Mo$_2$WTaN$_4$ (#156) (uniaxial strain ε = -1% along [0001]) was studied in GGA-PBEsol, where its volume equals 10.0 Å³ per atom.
Within PET-OMat-S (machine-learned potential), GaIn2BN4 (P3m1) is found to have a volume of 12.5 Å³ per atom.
Within GGA-PBE, VAl5 (R-3c) (+1% biaxial strain in the (0001) plane) is found to have a density of states within about 0.4 eV of the Fermi level of 0.382 states/eV per atom, an energy relative to the unstrained cell of 1.887 meV/atom and a mean in-plane stress, positive in tension of 1.908 GPa.
Within PET-MAD-S 1.6 (machine-learned potential), TaWMo4P6 (Pmm2) (+1.6% biaxial strain in the (010) plane, other dimensions held) is found to have an energy relative to the unstrained cell of 9.605 meV/atom and a mean in-plane stress, positive in tension of 6.414 GPa.